1. MoTi$_{5}$ (001) in P$\bar{1}$, no. 2, 13.2 Å film: WC (remark: doubtful: it includes the strain energy of another functional's geometry) surface formation energy 2.06 J m-2
2. MnIr3Al2 in P4/mmm, Pb substituting for Al, 1 in 8: PBEsol (remark: doubtful) substitution energy 4.45 eV
3. NaO (110) in Cmce, no. 64, 10.7 Å film: PBEsol+D3 (remark: doubtful: it includes the strain energy of another functional's geometry) surface formation energy 0.85 J m-2
4. Zr3NiCu2Al3 in P-62m: MACE-MPA-0 (machine-learned potential) V/N 16.4 A^3/atom
5. HgCd$_{3}$Se$_{3}$Te in P3m1, no. 156, neutral Cd self-interstitial, 32-atom cell, from the pure elements: MACE-MPA-0 (machine-learned potential) defect formation enthalpy ΔH$_{f}$ 0.72 eV
6. PbTi$_{2}$Ba$_{3}$O$_{9}$ in Amm2, no. 38, neutral Ba vacancy (site 2 of 2), 30-atom cell, from the pure elements: SevenNet-0+D3(BJ) (machine-learned potential) defect formation enthalpy ΔH$_{f}$ 9.18 eV
7. CaRuBN in P4/nmm: r2SCAN ΔH$_{f}$ -0.80 eV per atom
8. Zr4GaGe7 in C2, Zn substituting for Ga, 1 in 4: r2SCAN substitution energy 0.41 eV
9. SnSi3CGe3 in R3m, Ga substituting for Sn, 1 in 4: GFN1-xTB (tight binding) density of states within about 0.4 eV of the Fermi energy 0.213 states/eV per atom
10. Mo$_{2}$CeCSi$_{2}$ in P4/mmm, no. 123, neutral Ce vacancy, 24-atom cell: r2SCAN maximum host-atom displacement 0.057 angstrom
11. Ga$_{2}$Zn$_{3}$La$_{2}$ in C2/m, no. 12: PBEsol bulk elastic modulus 66 GPa
12. TaMnGe in P-62m: PBEsol+DMFT largest persistent d-electron local moment in the paramagnet 1.058 μB, largest instantaneous d-electron local moment 2.214 μB, quasiparticle mass enhancement 2.356
13. Rb$_{5}$H$_{3}$Cl$_{2}$ in C2/m, no. 12, neutral Rb vacancy (12-fold site), 30-atom cell, from the pure elements: PET-OMat-S (machine-learned potential) defect formation enthalpy ΔH$_{f}$ 1.75 eV
14. Al$_{2}$In$_{3}$Sc$_{3}$N$_{8}$ in C2, no. 5, Sc-site Zr (site 3 of 3), 1 in 6: r2SCAN theoretical maximum bandgap in the neighbourhood of the Fermi energy 2.277 eV, theoretical ε(lowest unoccupied) − ε(highest occupied) 0.000 eV
15. Ag$_{3}$Pt, (11$\bar{2}$0)-oriented film, about 8 Å thick ({110} on the underlying cubic axes), with Cu for the outermost Ag: HSE06 electron work function 4.40 eV
16. CuCaF$_{5}$ in C2/c, no. 15, F-site O (site 1 of 3), 10% O: r2SCAN (remark: not the ground state; doubtful) theoretical maximum bandgap in the neighbourhood of the Fermi energy 4.711 eV, theoretical ε(lowest unoccupied) − ε(highest occupied) 0.746 eV
17. Ni$_{3}$PtFeMn in P4mm, no. 99: MACE-MPA-0 (machine-learned potential) bulk elastic modulus 171 GPa
18. ThAsS (100) in P4/nmm, no. 129, 9.9 Å film: PBEsol electron work function 3.62 eV
19. Sn$_{4}$ZrHfBa$_{2}$O$_{14}$ in C2, no. 5: r2SCAN V/N 15.9 A^3/atom
20. BiLuO$_{4}$ in C2/c, no. 15, O-site N (3-fold site), 1 in 16: PBEsol substitution energy 4.78 eV
21. TiZrThO$_{6}$ (010) in Cm, no. 8, 7.8 Å film: SevenNet-0 (machine-learned potential) surface formation energy 0.78 J m-2
22. RbAuO in I4/mmm: r2SCAN modulus of rigidity (Hill average) 12.88 GPa, Young's modulus E in the Hill approximation 33.89 GPa, c$_{11}$ 56.49 GPa, c$_{12}$ 24.24 GPa, c$_{13}$ 14.55 GPa, c$_{33}$ 56.37 GPa
23. Al$_{7}$Ag$_{3}$ (110) in C2/m, no. 12, 8.7 Å film: PBEsol density of states within about 0.2 eV of the Fermi energy 0.325 states/eV per atom
24. tetragonal scheelite BiVO4 in I41/a: B3PW91 theoretical maximum bandgap in the neighbourhood of the Fermi energy 3.658 eV, theoretical ε(lowest unoccupied) − ε(highest occupied) 3.658 eV